* ScInGa₂Al₄O₁₂ (Pm, monoclinic): DFT-PBEsol formation energy -2.6 eV/atom
* CuMgS2 (C2/m): MACE-MPA-0 (machine-learned potential) formation energy -0.7 eV/atom
* ordered KSn₀.₇₅Si₂.₂₅P₃ (Pm, monoclinic): DFT-PBE formation energy -0.2 eV/atom
* ordered Rb₀.₅K₁.₅HgO₂ (Amm2, orthorhombic): DFT-PBEsol formation energy -1.1 eV/atom
* BaCuInH₆ (F-43m, cubic): DFT-PBE formation energy -0.1 eV/atom
* Pd4SiGe3 (Pm): PET-OMAD-S (machine-learned potential) formation energy -0.5 eV/atom
* LaCu₂Ni₃ (P6/mmm, hexagonal): DFT-PBEsol formation energy -0.2 eV/atom [experiment: formation enthalpy -128.3 kJ/mol (298 K)]
* ordered W₀.₅Mo₀.₅Se₀.₅Te₁.₅ (P2₁/m, monoclinic): rev-vdW-DF2 formation energy -0.3 eV/atom
* PdPt₂Au₂Ag (Amm2, orthorhombic): TPSS (remark: doubtful: it includes the strain energy of another functional's geometry) formation energy 0.0 eV/atom
* CoNi₃Ge₂Si₂ (Pm, monoclinic): SevenNet-0 (machine-learned potential) formation energy -0.4 eV/atom
* ordered Si₁.₅Ge₁.₅N₄ (Pm, monoclinic): LAK (remark: doubtful: it includes the strain energy of another functional's geometry) formation energy -0.7 eV/atom
* Y2ZnCu (Fm-3m): DFT-PBE formation energy -0.3 eV/atom
* LiCa₃MgB₃N₆ (R-3m, rhombohedral): PET-OMat-S (machine-learned potential) formation energy -1.1 eV/atom
* TiMoAlC (P-3m1, trigonal): DFT (r2SCAN) (remark: doubtful: it includes the strain energy of another functional's geometry) formation energy -0.5 eV/atom
* ordered HgTe₀.₇₅S₀.₂₅ (P-43m, cubic): PBEsol+D3(BJ) formation energy -0.1 eV/atom
* HfZrGe2O8 (I-4m2): SevenNet-l3i5 (machine-learned potential) formation energy -2.5 eV/atom